{"compound": "interstitial H near the β-Ga2O3(010)/a-SiO2 interface", "system": "5.3 Å into the β-Ga2O3 from interface 2, bonded to 1 O at charge +1, bonded to 1 O at charge -1, Fermi level at the VBM of β-Ga2O3, against H2 molecules", "method": "DFT (r2SCAN)", "remark": "one site in one model; the H stays a proton, with its electrons on the stack's own atoms; not checked against measurements", "defect formation energy in charge state -1 [eV]": 4.46}
{"compound": "an In vacancy near the interface of Al2O3 on As-terminated In0.5Ga0.5As(001)", "system": "2.3 Å into the In0.5Ga0.5As from interface 2, the lower As-terminated (001) face of In0.5Ga0.5As against Al2O3, at a site bonded to 4 As, Fermi level at the VBM of In0.5Ga0.5As, against tetragonal In", "method": "DFT (r2SCAN)", "remark": "one site in one model; includes a wider rearrangement of the stack; not checked against measurements", "defect formation energy in charge state -2 [eV]": 3.62, "defect formation energy in charge state -3 [eV]": 4.58}
{"compound": "V_As near the Al2O3/As-terminated GaAs(001) interface", "system": "6.5 Å into the GaAs from interface 1, the upper As-terminated (001) face of GaAs against Al2O3, at a site bonded to 4 Ga, Fermi level at the VBM of GaAs, against grey As", "method": "HISS", "remark": "one site in one model; not converged with the cell's size; not checked against measurements", "defect formation energy in charge state -1 [eV]": 5.07}
{"compound": "interstitially incorporated O close to where the HfO2/SiO2 stack meets a strained Si0.75Ge0.25(001) layer pseudomorphic to Si", "system": "0.9 Å into the amorphous SiO2 from interface 1, the upper (001) face of Si0.75Ge0.25 against SiO2, bonded to 2 Si at charge 0, bonded to 2 Si at charge -2, Fermi level at the VBM of Si0.75Ge0.25, against O2 molecules", "method": "DFT (r2SCAN)", "remark": "one site in one model; the defect moves or rebonds away from this site; not converged with the cell's size; its depth differs with its charge; not checked against measurements", "defect formation energy in charge state -2 [eV]": -3.03}
{"compound": "SiH2CH3 adsorbed on Ni-terminated δ-Ni2Si(100) (axes b < a < c) precovered with 5.7 Cl per nm²", "system": "1.05 nm² cell", "method": "r²SCAN+rVV10//rev-vdW-DF2", "remark": "the same calculation in rev-vdW-DF2 missed its lab check on clean surfaces; the layer rearranges into a higher form than its reference, and a lower one may exist", "ΔEf (vs. CH4(g), SiH4(g), H2(g)) [eV]": -1.35, "adsorption energy penalty vs. the clean surface (positive = weaker binding) [eV]": 0.70}
{"compound": "CHCHCCO adsorbed on Rh(100)", "method": "optB88-vdW//rev-vdW-DF2", "remark": "the same calculation in rev-vdW-DF2 missed its lab check", "ΔEf (vs. CH4(g), H2O(g), H2(g)) [eV]": 4.17}
{"compound": "CCHCHCHC adsorbed on Ir(100)", "method": "r²SCAN+rVV10//rev-vdW-DF2", "remark": "the same calculation in rev-vdW-DF2 missed its lab check", "formation energy relative to CH4(g) and H2(g) [eV]": 4.67}
{"compound": "O interstitial near the Si2N2O–Si(001) interface", "system": "0.3 Å into the Si from interface 2, bonded to 2 Si at charge 0, bonded to 2 Si at charge -2, Fermi level at the VBM of Si, against O2 molecules", "method": "HISS", "remark": "one site in one model; the defect moves or rebonds away from this site; not checked against measurements", "defect formation energy in charge state -2 [eV]": -0.04}